Simulation summary

2×2 adatom structure of clean Si(111), band of the symmetric As-H stretch of AsH2 bonded to Si (one mode per cell) at the reacting site after the step AsH3(g) → AsH2* + H* (at an adatom and the nearest rest atom (bare Si and bare Si)), lateral cell size 1.5 nm² by DFT-PBEsol (remark: not checked against measurements; the product may have lower forms; rough, from few k-points) => infrared intensity (per cell, summed over both in-plane directions) 33 km/mol
α-cristobalite SiO2(101) surface with 4.9 single silanol groups per nm², band of the O-H stretch of hydrogen-bonded OH bonded to Hf and Si (one mode per cell) at the reacting site after the step O-HfCl3* + H2O2 → O-HfCl2(OOH)* + HCl (earlier: HfCl4 binds at O-H and loses Cl as HCl), lateral cell size 1.6 nm² by HSE06-D3(BJ) (remark: not checked against measurements; the product may have lower forms) => infrared intensity (per cell, field normal to the surface) 81 km/mol